DFT results

According to HSE06 hybrid DFT, BaAu2GeSe4 (C2221) (carriers: electrons) has a smallest principal electron effective mass (HSE06) of 0.33 mₑ, a HSE06 electron effective mass along the heaviest direction of 1.00 mₑ, an assured electron density-of-states effective mass (HSE06) of 0.50 mₑ, a HSE06 conduction-band complexity factor of 1, an assured Nv*K* for electrons (HSE06) of 1 and a minimum same-k energy spacing from the lowest conduction band to the next near the conduction band minimum in HSE06 of 0.52 eV.
At the HSE06 hybrid DFT level, ZnInON (Pca2_1) (carriers: electrons) shows a smallest principal electron effective mass (HSE06) of 0.14 mₑ, a HSE06 electron effective mass along the heaviest direction of 0.16 mₑ, an assured electron density-of-states effective mass (HSE06) of 0.14 mₑ, a HSE06 conduction-band complexity factor of 0.9, an assured Nv*K* for electrons (HSE06) of 0.9 and a minimum direct CB1–CB2 splitting near the CBM (HSE06, up to 5 eV) of 3.39 eV.
At the HSE06 hybrid DFT level, Pb3TiO5 (P2_1) (carriers: electrons) shows a smallest principal electron effective mass (HSE06) of 1.08 mₑ, a HSE06 electron effective mass along the heaviest direction of 3.60 mₑ, an assured electron density-of-states effective mass (HSE06) of 2.33 mₑ, a HSE06 conduction-band complexity factor of 2.2, an assured Nv*K* for electrons (HSE06) of 2 and a minimum same-k energy spacing from the lowest conduction band to the next near the conduction band minimum in HSE06 of 0.11 eV.
At the HSE06 hybrid DFT level, SnP2S6 (R3) (carriers: electrons) shows a smallest principal electron effective mass (HSE06) of 0.41 mₑ, a HSE06 electron effective mass along the heaviest direction of 0.85 mₑ, an assured electron density-of-states effective mass (HSE06) of 0.49 mₑ, a HSE06 conduction-band complexity factor of 1, an assured Nv*K* for electrons (HSE06) of 1 and a minimum same-k energy spacing from the lowest conduction band to the next near the conduction band minimum in HSE06 of 1.49 eV.